DFT results

## TiW (Fd-3m)
PET-OMAD-S (machine-learned potential) results
volume: 15.6 Å³ per atom

## copper sulfide CuS (#186), (0001) plane strained biaxially by +2.4%, remaining dimensions unchanged
PET-OMat-S (machine-learned potential) results
energy relative to the unstrained cell: 11.04 meV/atom
mean in-plane stress, positive in tension: 3.957 GPa